Calculated properties

S diffusion along the coincidence interface of Cu(111) with bcc Ta(110), domain matching at 14:10 surface unit cells, 10.2° twist, Ta carrying strains of 3.1% and -2.7%
functional: DFT (PBEsol)
remark: the same calculation in r2SCAN missed its lab check; an idealized interface
energy of the substitutional S above the most stable state of S there: 0.31 eV
energy of the pair of substitutional S and a vacancy on Cu sites above the most stable state of S there: 0.37 eV
energy of the S interstitial or interstitialcy above the most stable state of S there: 0.00 eV